Simulation summary

optB88-vdW predicts that YVSe4 (P-6m2) (on the lattice of BiVSe4) has a spin polarisation near the Fermi level of 5.05 % and a max. atomic spin moment ms of 1.177 μB.
DFT-PBEsol predicts that ScAl3B2N6 (Cm) has a mean atomic volume of 10.1 Å³/atom.